Simulation summary

alpha-quartz SiO2 (P3221), Mg on Si's site next to a vacancy of O, net spin 0 μB at charge 0 and 1 μB at charge -1, in a metastable form at charge -1 by HISS (remark: from an extrapolated curve; such values missed their lab check) => E(q = -1, R_eq of q = 0) − E(q = -1, R_eq of q = -1) 4.19 eV
clean (001) face of HfO2 in the monoclinic phase, Si atom (in C3H10NSi; bonded to N and 3 C) of reacted SiMe3(NHSiMe3) (split into C3H10NSi (on Hf) and C3H9Si (on O)), θ = 0.95 nm⁻² by r2SCAN ΔSCF on r2SCAN+rVV10 geometries (remark: its lab check passed, but had no case like this; the surface is metastable, as it has a lower form; other products may be lower) => BE(Si 2p3/2) relative to E_vac of the surface prior to adsorption (single-line experimental calibration) 105.72 eV